First-principles data

Calculations on the (100) surface of BaFeRhAs2 (I-4m2) (4.0 Å film) with WC yield a maximum atom-resolved spin moment of 2.235 Bohr magnetons. Calculations on CuSiO3 (Pmma) with optB86b-vdW (remark: not the ground state) yield a maximum atom-resolved spin moment of 0.635 Bohr magnetons.